1. K3AlO3 (C2/m), neutral vacancy on the Al sublattice (VAl), relative to the pure elements, supercell of 28 atoms: hybrid DFT (HSE06) (remark: doubtful: it includes the strain energy of another functional's geometry) formation energy E_f 11.05 eV
2. InAlP2 (Cm), neutral P-on-In antisite (PIn) (site 1 of 3), relative to the pure elements, supercell of 36 atoms: DFT (PBEsol) formation energy E_f 1.96 eV
3. Mg3Cd3S2Se4 (P3m1), neutral Se-on-S antisite (SeS) (next to 4 Mg), relative to the pure elements, supercell of 36 atoms: DFT (PBEsol) formation energy E_f 0.35 eV
4. Mg9LaY2 (C2/m), neutral Mg-on-Y antisite, 36-atom cell, from the pure elements: optB88-vdW (remark: doubtful: it includes the strain energy of another functional's geometry) formation energy E_f 0.33 eV